First-principles data

calcium tetraboride (CaB4) (P4/mbm), (111) face; DFT (LDA); γ_surf: 2.2 J/m2